DFT results

Within r2SCAN, the (110) surface of AlRhNb₆ in No. 200 is found to have an E_surf of 2.64 J m⁻². Within DD-r²SCANH with spin-orbit coupling, FrH (francium hydride) in No. 194 is found to have a computed electronic band gap of 4.93 eV. Within r2SCAN, the (001) surface of Tc₂Sc₂C₃ in No. 12 is found to have a work function Φ of 4.63 eV. Within r²SCANh, Ti₃ZrO₈ in No. 3 is found to have a formation energy from the elements of -3.44 eV atom⁻¹. Nb₄ScC₄N in No. 139 was studied in r2SCAN, where its bulk elastic modulus equals 287 GPa. Within r2SCAN, LaNF in No. 12 is found to have an ε_elec from r2SCAN of 4.61. The (100) surface of Zn7(CN2)6(OH)F in Cm was studied in r²SCAN+rVV10, where its E_surf equals 0.66 J m⁻². NF3 in I-43m was studied in r²SCAN+rVV10, where its formation energy from the elements equals -0.56 eV atom⁻¹. Within PBEsol, D019 InTi₃ is found to have a computed electronic band gap of 0.00 eV. In₃Tl₂Rh₅Nb₅Li₅ in No. 5 was studied in r²SCAN+rVV10, where its bulk elastic modulus equals 152 GPa. Within HSE06, with r²SCAN's spin-orbit correction, CuBSe2 in Pna21 (wavelength: 355, thickness: 2000, diameter: 80, bias: 5, gap: HSE06, bands: semilocal) is found to have a computed photodiode band gap of 2.57 eV. The (0001) surface of InCd₄Cu₄Pd in No. 160 was studied in r2SCAN, where its E_surf equals 1.08 J m⁻². Within r²SCAN+rVV10, the (221) surface of InPb2Bi in P4/mmm is found to have a work function Φ of 3.97 eV. The (100) surface of TaSn₂Pb₄AsO₁₃ in No. 31 was studied in r2SCAN, where its E_surf equals 0.90 J m⁻². Nb₃TiHf₂O₉N₃ in No. 4 was studied in HSE06, where its atomic volume equals 10.8 Å3/atom. The (011̄2) surface of IrRhS₃ in No. 148 was studied in r²SCAN+rVV10, where its E_surf equals 1.18 J m⁻². Within r2SCAN, the (100) surface of GeSi in No. 4 is found to have an E_surf of 1.27 J m⁻². The (11-28) surface of Ca3SbBO3 in P63/mmc was studied in r2SCAN, where its E_surf equals 0.91 J m⁻². MgAl₂S₄ (magnesium thioaluminate) in No. 63 was studied in r2SCAN, where its elastic shear modulus equals 15 GPa and its elastic modulus (E) equals 39 GPa. Within revTPSS, Al₄Ga in No. 164 is found to have a formation energy from the elements of -0.01 eV atom⁻¹. Within r²SCAN+U, TaV2O6 in P42/mnm is found to have a net magnetic moment μ of 0.33 Bohr magnetons per atom. Within Boltzmann equation in r²SCAN+rVV10, AlCsSb₄ in No. 62 (temperature: 300) is found to have an average lattice thermal conductivity at 300 K from the Boltzmann transport equation with r2SCAN of 1.59 W m-1 K-1, a lowest directional κ_L at 300 K (r2SCAN, phonon BTE) of 0.73 W m-1 K-1, a κ_L,max/κ_L,min at 300 K (r2SCAN, BTE) of 4.44, a mean ratio of phonon line width to phonon frequency at 300 K (DFT-BTE, r2SCAN) of 0.98 % and an off-diagonal fraction κ_OD/κ_L at 300 K (BTE, r2SCAN) of 4.89 %. FeSrBa₄Sb₂O₁₂ in No. 42 was studied in r²SCAN+U (remark: the magnetic order is undecided), where its net magnetic moment μ equals 0.00 Bohr magnetons per atom. Within r2SCAN, ReCr₃B₈ in No. 6 is found to have a bulk elastic modulus of 311 GPa.